compound	symmetry	functional	magnetization M [μB per atom]
Ca3VN3	No. 176	r2SCAN+rVV10	0.00